Computed values

We ran DD-PBE0 on HSE06 geometries on a Ru-on-Al substitution in AlN (aluminium nitride) (charge -1, spin 1, about C3v symmetry, nucleus: Al with 4 N at 1.86 to 1.93 Å, 3.21 Å from the atom with the most spin, mean of 3 alike) (remark: the ground state is unsure) and found that its aluminum-27 nuclear quadrupole coupling eQV_zz/h is 4.71 MHz and its atomic spin population (Voronoi partitioning) is 0.003 electrons.
When vanadium (V, which isn't a vacancy) on Al's site in alpha-Al2O3 (R-3c) (charge 0, spin 1, about C3 symmetry, nucleus: Al with 6 O at 1.85 to 1.99 Å, 2.69 Å from the atom with the most spin) is calculated with DD-PBE0 on HSE06 geometries, the aluminum-27 nuclear quadrupole coupling eQV_zz/h is 2.81 MHz and the atomic spin population (Voronoi partitioning) is 0.001 electrons.